| Formula | Symmetry | Theory | Formation enthalpy [eV/atom] | measured |
|---|---|---|---|---|
| Ba3Mn2O8 | R-3m | r2SCAN+U | -2.46 | - |
| monoclinic Cu₂Sr₄O₇ | P2₁/c | r2SCAN+U | -2.22 | - |
| orthorhombic GaCoMg | Cmcm | r2SCAN meta-GGA | -0.21 | - |
| monoclinic TlBa₂Li₂ | C2/c | r2SCAN meta-GGA | -0.25 | - |
| orthorhombic Y₂S₃ | Pnma | r2SCAN meta-GGA | -2.39 | Y2S3 (P21/m): formation enthalpy -1180 kJ/mol, or -2.446 eV/atom (298 K) |
| CrSb2 | Pnnm | r2SCAN meta-GGA | -0.08 | - |
| tetragonal SnMgCu₂Te₄ | I-42m | r2SCAN+rVV10 | -0.36 | - |
| Cr3B4 | Immm | DFT (PBEsol) | -0.51 | formation enthalpy -281.2 kJ/mol (orthorhombic, 298 K) |